First-principles data

r2SCAN gives Na2PdO3 (space group No. 12) a lattice thermal conductivity anisotropy κ_max/κ_min at 300 K (r2SCAN) of 2.2, a lattice thermal conductivity along the least conductive direction at 300 K (r2SCAN) of 6.66 W/mK, an average frequency-normalised phonon linewidth at 300 K (Boltzmann transport, r2SCAN) of 1.1 %, a highest principal lattice thermal conductivity (LTC) at 300 K from an r2SCAN phonon BTE calculation of 14.82 W/mK, a phonon MFP at 50% of cumulative κL at 300 K from the Boltzmann transport equation with r2SCAN of 33.3 nm and a lattice contribution to the thermal conductivity at 300 K (directional average, single isotope per element, r2SCAN + BTE) of 11.47 W/mK.
r2SCAN predicts that wurtzite aluminium nitride has a lattice thermal conductivity anisotropy κ_max/κ_min at 300 K (r2SCAN) of 1.1, a lattice thermal conductivity along the least conductive direction at 300 K (r2SCAN) of 311.96 W/mK, an average frequency-normalised phonon linewidth at 300 K (Boltzmann transport, r2SCAN) of 0.2 %, a highest principal lattice thermal conductivity (LTC) at 300 K from an r2SCAN phonon BTE calculation of 349.64 W/mK, a phonon MFP at 50% of cumulative κL at 300 K from the Boltzmann transport equation with r2SCAN of 272.6 nm and a lattice contribution to the thermal conductivity at 300 K (directional average, single isotope per element, r2SCAN + BTE) of 337.40 W/mK.
r2SCAN gives cadmium carbodiimide (space group No. 166) a lattice thermal conductivity anisotropy κ_max/κ_min at 300 K (r2SCAN) of 1.6, a lattice thermal conductivity along the least conductive direction at 300 K (r2SCAN) of 5.32 W/mK, an average frequency-normalised phonon linewidth at 300 K (Boltzmann transport, r2SCAN) of 4.6 %, a highest principal lattice thermal conductivity (LTC) at 300 K from an r2SCAN phonon BTE calculation of 8.66 W/mK, a phonon MFP at 50% of cumulative κL at 300 K from the Boltzmann transport equation with r2SCAN of 24.8 nm and a lattice contribution to the thermal conductivity at 300 K (directional average, single isotope per element, r2SCAN + BTE) of 6.48 W/mK.
r2SCAN predicts that alpha-PbO2-type zinc(II) fluoride has a lattice thermal conductivity anisotropy κ_max/κ_min at 300 K (r2SCAN) of 1.2, a lattice thermal conductivity along the least conductive direction at 300 K (r2SCAN) of 4.89 W/mK, an average frequency-normalised phonon linewidth at 300 K (Boltzmann transport, r2SCAN) of 3.2 %, a highest principal lattice thermal conductivity (LTC) at 300 K from an r2SCAN phonon BTE calculation of 5.69 W/mK, a phonon MFP at 50% of cumulative κL at 300 K from the Boltzmann transport equation with r2SCAN of 15.1 nm and a lattice contribution to the thermal conductivity at 300 K (directional average, single isotope per element, r2SCAN + BTE) of 5.20 W/mK.
r2SCAN gives BaCu2O2 (space group I41/amd) a lattice thermal conductivity anisotropy κ_max/κ_min at 300 K (r2SCAN) of 1.4, a lattice thermal conductivity along the least conductive direction at 300 K (r2SCAN) of 2.29 W/mK, a mean phonon Γ/ω (r2SCAN, 300 K) of 4.1 %, a highest principal lattice thermal conductivity (LTC) at 300 K from an r2SCAN phonon BTE calculation of 3.18 W/mK, a phonon MFP at 50% of cumulative κL at 300 K from the Boltzmann transport equation with r2SCAN of 10.5 nm and a lattice contribution to the thermal conductivity at 300 K (directional average, single isotope per element, r2SCAN + BTE) of 2.90 W/mK.
r2SCAN gives BaVN2 (space group No. 64) a lattice thermal conductivity anisotropy κ_max/κ_min at 300 K (r2SCAN) of 2.4, a lattice thermal conductivity along the least conductive direction at 300 K (r2SCAN) of 1.87 W/mK, a mean phonon Γ/ω (r2SCAN, 300 K) of 2.0 %, a highest principal lattice thermal conductivity (LTC) at 300 K from an r2SCAN phonon BTE calculation of 4.43 W/mK, a phonon MFP at 50% of cumulative κL at 300 K from the Boltzmann transport equation with r2SCAN of 9.2 nm and a lattice contribution to the thermal conductivity at 300 K (directional average, single isotope per element, r2SCAN + BTE) of 3.44 W/mK.